| Compound | Symmetry | System | Theory | Remark | Minimum optical phonon frequency ω_min at the Γ point (imaginary modes negative) [cm-1] |
|---|---|---|---|---|---|
| LiLuNiSn | F-43m, No. 216 | -1% biaxial strain in the (001) plane | DFT-LDA | - | 151.1 |
| Cu2Zn3O5 | R3m | - | DFT (PBEsol) | - | 46.30 |
| MnCoPtNi | Pmmm, No. 47 | -0.75% biaxial strain in the (001) plane | HSE06 hybrid DFT | - | 149.2 |
| BaBi₂O₆ | P-31m, No. 162 | - | PET-OMAD-S (machine-learned potential) | - | 76.72 |
| MgLaCuGa | F-43m, No. 216 | - | HSE06 hybrid DFT | - | 87.52 |
| InAlPSb | P2221 | - | HSEsol | - | 52.90 |
| Mg2Zr2Li | I4/mmm | - | HSE06 hybrid DFT | doubtful: it relaxed to a cell whose proportions differ from the given one's by over 8% | 94.11 |
| TiWMoIr | F-43m, No. 216 | - | PET-OMat-S (machine-learned potential) | - | 127.5 |
| Sc₂WN₄ | Fddd, No. 70 | - | r2SCAN+D3(BJ) | - | 71.79 |
| TaOsRh₂ | P4/mmm, No. 123 | - | HISS | doubtful: differences from other cells or methods may come from unequal k-meshes, smearings or other settings | 137.6 |
| hexagonal C40 TiSi₂ | - | - | PET-OMat-S (machine-learned potential) | - | 118.4 |
| Ca₂Co₃Ag | R-3m, No. 166 | - | MACE-MPA-0 (machine-learned potential) | - | 57.16 |